Computed values

Formula  Symmetry  System  Functional  Result
TiSeTe  -  free-standing 2D crystal  DFT-PBEsol  density of states within about 0.2 eV of the Fermi energy 0.446 states/eV per atom
WTaC₂  C2/m  -  DFT (LDA)  density of states within about 0.2 eV of the Fermi energy 0.339 states/eV per atom
Ti2TaNbRu4  P4/mmm  +2% biaxial strain in the (001) plane  DFT-PBE  density of states within about 0.2 eV of the Fermi energy 0.862 states/eV per atom
Zn₅Ge  R32  -  DFT (LDA)  density of states within about 0.2 eV of the Fermi energy 0.226 states/eV per atom
beta-MoGe2  I4/mmm  +0.5% biaxial strain in the (001) plane  DFT-PBE  density of states within about 0.2 eV of the Fermi energy 0.265 states/eV per atom; mean magnitude of the group velocity on the Fermi surface 3.896 10⁵ m/s; E_strain 0.848 meV/atom; half-trace of the in-plane stress tensor (compression negative) 1.743 GPa
AlCuCoW  P4mm  uniaxially strained by +2% along [100], zero transverse strain  DFT-PBEsol  density of states within about 0.2 eV of the Fermi energy 0.582 states/eV per atom; mean magnitude of the group velocity on the Fermi surface 3.508 10⁵ m/s; E_strain 4.724 meV/atom; uniaxial tensile stress (negative in compression) 6.030 GPa
ZrHf₂Se₃Te₃  Cm  -  r2SCAN+rVV10  density of states within about 0.2 eV of the Fermi energy 0.128 states/eV per atom
L12 AuCu3  Pm-3m  +1.6% biaxial strain in the (001) plane, other dimensions held  DFT-r2SCAN  density of states within about 0.2 eV of the Fermi energy 0.283 states/eV per atom; E_strain 6.333 meV/atom; half-trace of the in-plane stress tensor (compression negative) 4.973 GPa
AlCuPt₂  I4̄m2  lattice fixed to that of Ag₂CuAl  DFT-PBEsol  density of states within about 0.2 eV of the Fermi energy 0.391 states/eV per atom; mean magnitude of the group velocity on the Fermi surface 6.523 10⁵ m/s; intraband plasma frequency ωp (E ∥ c) 7.133 eV; directionally averaged resistivity–mean free path product 11.02 10⁻¹⁶ Ω m²; product of resistivity and electron mean free path in the ab plane 15.90 10⁻¹⁶ Ω m²; ρλ along the c-axis 6.824 10⁻¹⁶ Ω m²
Mo₂W₂Nb₃  Fmm2  (001) in-plane biaxial strain of +0.75%  DFT (LDA)  density of states within about 0.2 eV of the Fermi energy 0.668 states/eV per atom
PtBaSb  P6̄m2  -  TPSS  density of states within about 0.2 eV of the Fermi energy 0.655 states/eV per atom
Ni2Si  P63/mmc  on the lattice of Ni2Ge  DFT-PBEsol  density of states within about 0.2 eV of the Fermi energy 0.603 states/eV per atom; largest local spin magnetic moment μ_spin 0.000 μ_B